Simulation summary

AlAuS₂ (P4₂/m); PET-OMat-S (machine-learned potential); lowest zone-center optical phonon frequency (negative if imaginary): 49.93 cm^-1
FeTiV₂ (Immm); MACE-MPA-0 (machine-learned potential); lowest zone-center optical phonon frequency (negative if imaginary): 153.2 cm^-1
SnSi5 (R32); GAM; lowest zone-center optical phonon frequency (negative if imaginary): 78.96 cm^-1
Mn2NiPd (P4/nmm); PET-OMat-S (machine-learned potential) (remark: not the ground state); lowest zone-center optical phonon frequency (negative if imaginary): 70.63 cm^-1
neptunyl(VI) fluoride (R-3m), ε_[11-20] = +1%, uniaxial; MACE-MPA-0+D3(BJ) (machine-learned potential); lowest zone-center optical phonon frequency (negative if imaginary): 127.5 cm^-1
Ag₂Br₄CsTl (I222); HSE06 (remark: doubtful: this method may have relaxed the cell to another structure than the given one); lowest zone-center optical phonon frequency (negative if imaginary): 22.37 cm^-1
BrCl₂IPtRb₂ (Amm2); PET-OMat-S (machine-learned potential); lowest zone-center optical phonon frequency (negative if imaginary): 35.81 cm^-1
BaHfO₈V₂ (P-3m1); PBEsol; lowest zone-center optical phonon frequency (negative if imaginary): -25.69 cm^-1
Ga₂Mn₃Si (Cmmm); PBEsol; lowest zone-center optical phonon frequency (negative if imaginary): 167.5 cm^-1
GeO₅PbTi (C2/c); MACE-MPA-0 (machine-learned potential); lowest zone-center optical phonon frequency (negative if imaginary): -130.0 cm^-1
ordered GaTe₀.₅Se₀.₅ (P-6m2); rev-vdW-DF2; lowest zone-center optical phonon frequency (negative if imaginary): 20.08 cm^-1
tetragonal calcium titanium oxide perovskite, ε_[110] = +1.5%, uniaxial; PBEsol; lowest zone-center optical phonon frequency (negative if imaginary): -132.6 cm^-1
Mo₂V₅ (I4/mmm); PBEsol; lowest zone-center optical phonon frequency (negative if imaginary): 65.55 cm^-1
Mn₆N (P-31m); SevenNet-l3i5 (machine-learned potential); lowest zone-center optical phonon frequency (negative if imaginary): 78.96 cm^-1
ordered Hg₀.₂₅Cd₀.₇₅S₀.₂₅Te₀.₇₅ (R3m); MACE-MPA-0 (machine-learned potential); lowest zone-center optical phonon frequency (negative if imaginary): 21.28 cm^-1
TiCo2Sn (P4/mmm), -1% biaxial strain in the (001) plane; MACE-MPA-0 (machine-learned potential); lowest zone-center optical phonon frequency (negative if imaginary): 126.2 cm^-1
Pd3Co7 (C2/m); PET-OMat-S (machine-learned potential); lowest zone-center optical phonon frequency (negative if imaginary): 95.03 cm^-1
C₄H₅BrN₂O (P-1), at 2 gigapascals; PET-OMat-S+D3(BJ) (machine-learned potential); lowest zone-center optical phonon frequency (negative if imaginary): 61.50 cm^-1
KHBr2 (R-3m); PET-OMat-S+D3(BJ) (machine-learned potential); lowest zone-center optical phonon frequency (negative if imaginary): 56.00 cm^-1
HgInPTe (R3m); PBEsol; lowest zone-center optical phonon frequency (negative if imaginary): 27.60 cm^-1
ordered Mg₀.₅Cd₀.₅S₀.₇₅Se₀.₂₅ (Pmm2); PBEsol; lowest zone-center optical phonon frequency (negative if imaginary): 47.52 cm^-1; onset of the high-absorption region (α ≥ 10/μm): 3.278 eV; spectral reflectance at 589 nm: 21.08 %; real refractive index (589 nm): 2.675; extinction coefficient at 589 nm: 0.227; real refractive index (193 nm): 2.102
NiTa₄ (I4/m); PET-OMat-S (machine-learned potential); lowest zone-center optical phonon frequency (negative if imaginary): 99.41 cm^-1
CoIr₂Zn (P4mm); LDA (remark: doubtful); lowest zone-center optical phonon frequency (negative if imaginary): 130.2 cm^-1
NiRu₂Sn₃ (Cmmm); PBEsol; lowest zone-center optical phonon frequency (negative if imaginary): -67.97 cm^-1
SiTiV (P4/nmm); LDA; lowest zone-center optical phonon frequency (negative if imaginary): 162.9 cm^-1
cadmium metavanadate (P-31m); CHGNet 0.3.0 (machine-learned potential); lowest zone-center optical phonon frequency (negative if imaginary): -185.8 cm^-1
Pt₇Si (Fm-3m); GFN1-xTB (tight binding); lowest zone-center optical phonon frequency (negative if imaginary): -160.5 cm^-1
Al₃CoRh₂ (P4/mmm); PET-OMat-S (machine-learned potential); lowest zone-center optical phonon frequency (negative if imaginary): 118.2 cm^-1
AgPt₇ (R-3m); SevenNet-l3i5 (machine-learned potential); lowest zone-center optical phonon frequency (negative if imaginary): 23.47 cm^-1
F₆IrMg (R-3); PBEsol; lowest zone-center optical phonon frequency (negative if imaginary): 107.9 cm^-1
CdClS₂Sb (C2/m); PBEsol; lowest zone-center optical phonon frequency (negative if imaginary): 37.95 cm^-1; average ε∞: 8.480; long-wavelength index of refraction (isotropic average): 2.912
Al₄Co₂RhRu (I4/mmm); HSE06; lowest zone-center optical phonon frequency (negative if imaginary): 185.7 cm^-1